Simulation summary

- Y<sub>3</sub>RuIn<sub>3</sub>Ge<sub>2</sub> in P-62m: r²SCAN real permittivity ε′ at 633 nm 11, imaginary part of the dielectric function at 633 nm 18
- ordered Mg<sub>0.5</sub>Zn<sub>2.5</sub>Au<sub>2</sub> in C2/m: r²SCAN real permittivity ε′ at 633 nm -21, imaginary part of the dielectric function at 633 nm 20
- CaNiSi in P21/c: r²SCAN real permittivity ε′ at 633 nm -1.2, imaginary part of the dielectric function at 633 nm 17
- Zr<sub>2</sub>CS in R3m: r²SCAN real permittivity ε′ at 633 nm 2.5, imaginary part of the dielectric function at 633 nm 13
- Pd<sub>3</sub>VS<sub>4</sub> in P-43m: r²SCAN real permittivity ε′ at 633 nm 2.8, imaginary part of the dielectric function at 633 nm 7.6
- Y2CuIn in P4/mmm: r²SCAN real permittivity ε′ at 633 nm 0.61, imaginary part of the dielectric function at 633 nm 18
- Mg<sub>2</sub>ZrNb<sub>3</sub>N<sub>6</sub> in C2/m: r²SCAN real permittivity ε′ at 633 nm -3.3, imaginary part of the dielectric function at 633 nm 10
- SrPt<sub>2</sub>SnSb in P2<sub>1</sub>/m: r²SCAN real permittivity ε′ at 633 nm -5.9, imaginary part of the dielectric function at 633 nm 14
- Zr<sub>2</sub>IrPt<sub>3</sub>Si<sub>4</sub> in P-4m2: r²SCAN real permittivity ε′ at 633 nm 14, imaginary part of the dielectric function at 633 nm 23
- Cu<sub>3</sub>ScTe<sub>4</sub> in P-43m: r²SCAN+rVV10 real permittivity ε′ at 633 nm 4.0, imaginary part of the dielectric function at 633 nm 1.5
- Zr<sub>2</sub>AgAl<sub>3</sub> in R-3m: r²SCAN real permittivity ε′ at 633 nm 2.5, imaginary part of the dielectric function at 633 nm 19
- Sr<sub>2</sub>Pd<sub>3</sub>CuSi<sub>2</sub> in P3m1: r²SCAN real permittivity ε′ at 633 nm -6.6, imaginary part of the dielectric function at 633 nm 8.0
- CaPd<sub>3</sub>Sn<sub>2</sub> in P6/mmm: r²SCAN real permittivity ε′ at 633 nm -7.4, imaginary part of the dielectric function at 633 nm 12
- MgAg<sub>5</sub>Sb in P4/mmm: r²SCAN real permittivity ε′ at 633 nm -17, imaginary part of the dielectric function at 633 nm 10
- La<sub>2</sub>AlSi<sub>2</sub> in Pbam: r²SCAN real permittivity ε′ at 633 nm 2.7, imaginary part of the dielectric function at 633 nm 25
- ordered Cs<sub>0.5</sub>Na<sub>0.5</sub>N<sub>2</sub> in I4<sub>1</sub>/amd: r²SCAN real permittivity ε′ at 633 nm -0.39, imaginary part of the dielectric function at 633 nm 0.12
- Pd<sub>8</sub>Al<sub>2</sub>Sn in Immm: r²SCAN real permittivity ε′ at 633 nm -7.9, imaginary part of the dielectric function at 633 nm 21
- YZr2 in Cmcm: r²SCAN real permittivity ε′ at 633 nm -2.1, imaginary part of the dielectric function at 633 nm 27
- Co2Ir in Immm: r²SCAN real permittivity ε′ at 633 nm -8.3, imaginary part of the dielectric function at 633 nm 28
- Ti<sub>3</sub>RhN in Pm-3m: r²SCAN real permittivity ε′ at 633 nm 4.4, imaginary part of the dielectric function at 633 nm 23
- L12 Pd<sub>3</sub>Pt: r²SCAN real permittivity ε′ at 633 nm -20, imaginary part of the dielectric function at 633 nm 20
- Ca<sub>2</sub>RhGa in R3m: r²SCAN+rVV10 real permittivity ε′ at 633 nm -5.3, imaginary part of the dielectric function at 633 nm 9.1
- ordered Ba<sub>0.5</sub>Sr<sub>0.25</sub>Ca<sub>0.25</sub> in Pmmm: r²SCAN real permittivity ε′ at 633 nm -5.5, imaginary part of the dielectric function at 633 nm 7.0
- Ca<sub>3</sub>MgCu<sub>3</sub> in Cmcm: r²SCAN real permittivity ε′ at 633 nm -13, imaginary part of the dielectric function at 633 nm 8.2
- RhPtP in F-43m: r²SCAN real permittivity ε′ at 633 nm 2.5, imaginary part of the dielectric function at 633 nm 19
- BaInGa<sub>3</sub> in I4mm: r²SCAN real permittivity ε′ at 633 nm -2.0, imaginary part of the dielectric function at 633 nm 23
- Sc2Au4ZnIn in R-3m: r²SCAN real permittivity ε′ at 633 nm -7.8, imaginary part of the dielectric function at 633 nm 10
- full-Heusler Ni<sub>2</sub>MnGe: r²SCAN real permittivity ε′ at 633 nm 6.1, imaginary part of the dielectric function at 633 nm 13
- SrIrGa<sub>5</sub> in P4/mmm: r²SCAN real permittivity ε′ at 633 nm -11, imaginary part of the dielectric function at 633 nm 20
- La<sub>2</sub>Au<sub>4</sub>Al<sub>3</sub>Ge in P-4m2: r²SCAN real permittivity ε′ at 633 nm -1.9, imaginary part of the dielectric function at 633 nm 21
- Y<sub>2</sub>NiPtSi<sub>4</sub> in Amm2: r²SCAN real permittivity ε′ at 633 nm 0.84, imaginary part of the dielectric function at 633 nm 16
- ordered BaPd<sub>2</sub>In<sub>1.5</sub>Ga<sub>0.5</sub> in P-4m2: r²SCAN real permittivity ε′ at 633 nm -12, imaginary part of the dielectric function at 633 nm 13